Simulation summary

Within PBE0-D3(BJ)//ωB97X-D3(BJ), the reactant complex (RC) for the insertion reaction MoOCl3 + SiCl2 → MoO(SiCl3)Cl2 in the gas phase (spin doublet) (remark: not checked against measurements) is found to have a relative enthalpy ΔH at 298 K (isolated reactants taken as zero) of -79.6 kJ/mol. the product complex of the gas-phase protolysis Nb((CH3)3CN)(N(CH3)2)3 + HCl → Nb((CH3)3CN)(N(CH3)2)2Cl + HN(CH3)2 (spin singlet) was studied in ωB97M-V//ωB97X-D3(BJ) (remark: not checked against measurements), where its relative enthalpy ΔH at 298 K (isolated reactants taken as zero) equals -156.5 kJ/mol. the product complex of the gas-phase reaction HfCp2Cl2 + SiF(OH)(OSiH3)2 → Hf(OSiF(OSiH3)2)CpCl2 + CpH (singlet; second reactant: a molecular model of a silanol beside a fluoride; surface modeled: silica) was studied in ωB97M-V//ωB97X-D3(BJ) (remark: not checked against measurements), where its relative enthalpy ΔH at 298 K (isolated reactants taken as zero) equals -51.1 kJ/mol. Within PW6B95-D3(BJ)//ωB97X-D3(BJ), an intermediate of the gas-phase ligand exchange TiCl4 + Al(CH3)3 → Ti(CH3)Cl3 + Al(CH3)2Cl (singlet, with both the old and the new bonds) (remark: not checked against measurements) is found to have a relative enthalpy ΔH at 298 K (isolated reactants taken as zero) of -44.4 kJ/mol. the product complex of the gas-phase ligand exchange Ti(N(CH3)2)4 + Si2H6 → TiH(N(CH3)2)3 + CH3N(CH3)SiH2SiH3 (spin singlet) was studied in PBE0-D3(BJ)//ωB97X-D3(BJ) (remark: not checked against measurements), where its relative enthalpy ΔH at 298 K (isolated reactants taken as zero) equals 19.1 kJ/mol. Within ωB97M-V//ωB97X-D3(BJ), the pre-reaction complex of the gas-phase ligand exchange Co(CH2CHCH2)(CO)3 + AlH3 → CoH(CO)3 + AlH2(CH2CHCH2) (spin singlet) (remark: not checked against measurements) is found to have a relative enthalpy ΔH at 298 K (isolated reactants taken as zero) of -46.1 kJ/mol. the reactant complex of the gas-phase reaction Si(CH3)3(NHSi(CH3)3) + Si(OH)(NH2)3 → Si(CH3)3(OSi(NH2)3) + Si(CH3)3(NH2) (singlet; second reactant: a molecular model of a silanol on nitride; surface modeled: silicon nitride) was studied in ωB97M-V//ωB97X-D3(BJ) (remark: not checked against measurements), where its relative enthalpy ΔH at 298 K (isolated reactants taken as zero) equals -33.8 kJ/mol. Within ωB97M-V//ωB97X-D3(BJ), the reactant complex of the gas-phase protolysis Cu(Me-amd) + HCl → CuCl + HMe-amd (singlet; HMe-amd: N,N'-dimethylacetamidine, Me-amd: N,N'-dimethylacetamidinate) (remark: not checked against measurements) is found to have a relative enthalpy ΔH at 298 K (isolated reactants taken as zero) of -54.6 kJ/mol. Within PBE0-D3(BJ)//ωB97X-D3(BJ) (ωB97X-V for some structures), the reactant complex of the gas-phase oxidative addition MoCp(CO)(NO) + NH3 → MoH(NH2)Cp(CO)(NO) (spin singlet) (remark: not checked against measurements) is found to have a relative enthalpy ΔH at 298 K (isolated reactants taken as zero) of -141.4 kJ/mol. Within PW6B95-D3(BJ)//ωB97X-D3(BJ), the reactant complex of the gas-phase abstraction Ni(acac)2 + OH → Ni(CH3C(O)CHC(CH2)O)(acac) + H2O (quartet; acac: acetylacetonate) (remark: not checked against measurements; a ground state's spin is unsure) is found to have a relative enthalpy ΔH at 298 K (isolated reactants taken as zero) of -88.0 kJ/mol. the product complex of the gas-phase ligand exchange MoF5 + AlCl3 → MoClF4 + AlCl2F (doublet) was studied in PW6B95-D3(BJ)//ωB97X-D3(BJ) (ωB97X-V for some structures) (remark: not checked against measurements), where its relative enthalpy ΔH at 298 K (isolated reactants taken as zero) equals -180.4 kJ/mol. the product complex of the gas-phase silylation Al(CH3CH(CH3)O)(CH3)2 + SiH4 → Al(SiH3)(CH3)2 + CH3CH(CH3)OH (spin singlet) was studied in r2SCAN-D4//ωB97X-D3(BJ) (remark: not checked against measurements), where its relative enthalpy ΔH at 298 K (isolated reactants taken as zero) equals 46.1 kJ/mol. the product complex of the gas-phase ligand exchange SiH(N(CH3)2)3 + AlH3 → SiH2(N(CH3)2)2 + AlH2(N(CH3)2) (spin singlet) was studied in PBE0-D3(BJ)//ωB97X-D3(BJ) (remark: not checked against measurements), where its relative enthalpy ΔH at 298 K (isolated reactants taken as zero) equals -126.4 kJ/mol. Within PW6B95-D3(BJ)//ωB97X-D3(BJ), the product complex of the gas-phase ligand exchange Cu(iPr-amd) + SiH2Cl2 → CuCl + SiH2ClN(C(CH3)(NCH(CH3)2))(CH(CH3)2) (singlet; iPr-amd: N,N'-diisopropylacetamidinate) (remark: not checked against measurements) is found to have a relative enthalpy ΔH at 298 K (isolated reactants taken as zero) of -206.9 kJ/mol. Within PW6B95-D3(BJ)//ωB97X-D3(BJ), the entrance-channel complex of the gas-phase TiF4 + N2H4 → Ti(NH2NH)F3 + HF protolysis (spin singlet) (remark: not checked against measurements) is found to have a relative enthalpy ΔH at 298 K (isolated reactants taken as zero) of -77.3 kJ/mol. the reactant complex of the gas-phase protolysis Rh(Me-amd)(CO)2 + HI → RhI(CO)2 + HMe-amd (singlet; HMe-amd: N,N'-dimethylacetamidine, Me-amd: N,N'-dimethylacetamidinate) was studied in PW6B95-D3(BJ)//ωB97X-D3(BJ) (remark: not checked against measurements), where its relative enthalpy ΔH at 298 K (isolated reactants taken as zero) equals -35.7 kJ/mol. the reactant complex of the gas-phase oxidative addition RhCp + SiH2Cl2 → RhH(SiHCl2)Cp (triplet) was studied in ωB97M-V//ωB97X-D3(BJ) (remark: not checked against measurements), where its relative enthalpy ΔH at 298 K (isolated reactants taken as zero) equals -55.8 kJ/mol. the reactant complex of the gas-phase ligand exchange Ni(CH2CHCH2)Cp + Al(CH3)3 → Ni(CH2CHCH2)(CH3) + Al(CH3)2Cp (spin singlet) was studied in ωB97M-V//ωB97X-D3(BJ) (remark: not checked against measurements), where its relative enthalpy ΔH at 298 K (isolated reactants taken as zero) equals -30.5 kJ/mol. Within r2SCAN-D4//ωB97X-D3(BJ), the encounter complex for gas-phase formation of Nb(N(CH3)2)I4 and SiH3I from NbI5 and SiH3N(CH3)2 by ligand exchange (spin singlet) (remark: not checked against measurements) is found to have a relative enthalpy ΔH at 298 K (isolated reactants taken as zero) of -27.6 kJ/mol. Within PBE0-D3(BJ)//ωB97X-D3(BJ), the pre-reaction complex of the gas-phase ligand exchange PtF6 + AlH(CH3)2 → PtHF5 + Al(CH3)2F (triplet spin state) (remark: not checked against measurements; strong spin-orbit coupling is left out) is found to have a relative enthalpy ΔH at 298 K (isolated reactants taken as zero) of -463.5 kJ/mol. the reactant complex of the gas-phase reaction HfCpCl3 + SiF(OSiH3)3 → HfCl3F + Si(OSiH3)3(cyclo[CHCHCHCHCH]) (singlet; second reactant: a molecular model of a fluoride; surface modeled: silica) was studied in ωB97M-V//ωB97X-D3(BJ) (remark: not checked against measurements), where its relative enthalpy ΔH at 298 K (isolated reactants taken as zero) equals -32.7 kJ/mol. an intermediate of the gas-phase ligand exchange Cu(P(CH3)3)(acac) + AlH3 → CuH(P(CH3)3) + AlH2(acac) (singlet, with both the old and the new bonds; acac: acetylacetonate) was studied in PW6B95-D3(BJ)//ωB97X-D3(BJ) (remark: not checked against measurements), where its relative enthalpy ΔH at 298 K (isolated reactants taken as zero) equals -167.2 kJ/mol. an intermediate in the gas-phase ligand-exchange reaction HfCl4 + Al(CH3)3 → Hf(CH3)Cl3 + Al(CH3)2Cl (on the singlet surface, new bonds made with the old ones still present) was studied in ωB97M-V//ωB97X-D3(BJ) (remark: not checked against measurements), where its relative enthalpy ΔH at 298 K (isolated reactants taken as zero) equals -72.8 kJ/mol. the product complex of the gas-phase silylation Ru(dmpd)2 + SiH4 → Ru(SiH3)(dmpd) + Hdmpd (singlet; Hdmpd: 2,4-dimethyl-1,3-pentadiene, dmpd: 2,4-dimethylpentadienyl) was studied in r2SCAN-D4//ωB97X-D3(BJ) (remark: not checked against measurements), where its relative enthalpy ΔH at 298 K (isolated reactants taken as zero) equals -74.1 kJ/mol. the product complex of the gas-phase reaction CoCp(CO)2 + SiCl(OSiH3)3 → CoCl(CO)2 + Si(OSiH3)3(cyclo[CHCHCHCHCH]) (singlet; second reactant: a molecular model of a chloride; surface modeled: silica) was studied in r2SCAN-D4//ωB97X-D3(BJ) (remark: not checked against measurements), where its relative enthalpy ΔH at 298 K (isolated reactants taken as zero) equals 104.1 kJ/mol. the reactant complex of the gas-phase abstraction Ru(EtCp)(dmpd) + CH3 → Ru(cyclo[C(CHCH3)CHCHCHCH])(dmpd) + CH4 (doublet; dmpd: 2,4-dimethylpentadienyl) was studied in PW6B95-D3(BJ)//ωB97X-D3(BJ) (remark: not checked against measurements), where its relative enthalpy ΔH at 298 K (isolated reactants taken as zero) equals -2.6 kJ/mol. the entrance-channel complex of the gas-phase MoCl4 + H2O → MoH(OH)Cl4 oxidative addition (triplet spin state) was studied in ωB97M-V//ωB97X-D3(BJ) (remark: not checked against measurements), where its relative enthalpy ΔH at 298 K (isolated reactants taken as zero) equals -64.9 kJ/mol. the pre-reactive complex of the abstraction In(CH3)3 + CH3 → In(CH2)(CH3)2 + CH4 in the gas phase (spin doublet) was studied in ωB97M-V//ωB97X-D3(BJ) (remark: not checked against measurements), where its relative enthalpy ΔH at 298 K (isolated reactants taken as zero) equals -19.0 kJ/mol. Within ωB97M-V//ωB97X-D3(BJ), the reactant complex (RC) for the insertion reaction In(CH3)3 + SiH2 → In(SiH2CH3)(CH3)2 in the gas phase (spin singlet) (remark: not checked against measurements) is found to have a relative enthalpy ΔH at 298 K (isolated reactants taken as zero) of -29.2 kJ/mol. Within r2SCAN-D4//ωB97X-D3(BJ), the reactant complex of the gas-phase abstraction Si(CH3)3(N(CH3)2) + OH → Si(CH2)(CH3)2(N(CH3)2) + H2O (spin doublet) (remark: not checked against measurements) is found to have a relative enthalpy ΔH at 298 K (isolated reactants taken as zero) of -57.3 kJ/mol. Within ωB97M-V//ωB97X-D3(BJ), the reactant complex of the gas-phase abstraction Mo(PhEt)2 + OH → Mo(cyclo[C(CHCH3)CHCHCHCHCH])(PhEt) + H2O (doublet; PhEt: ethylbenzene) (remark: not checked against measurements) is found to have a relative enthalpy ΔH at 298 K (isolated reactants taken as zero) of -113.8 kJ/mol. the reactant complex of the gas-phase reaction Al(CH3)3 + Si(OH)(OSiH3)3 → Al(OSi(OSiH3)3)(CH3)2 + CH4 (singlet; second reactant: a molecular model of a lone silanol; surface modeled: silica) was studied in PW6B95-D3(BJ)//ωB97X-D3(BJ) (remark: not checked against measurements), where its relative enthalpy ΔH at 298 K (isolated reactants taken as zero) equals -77.2 kJ/mol.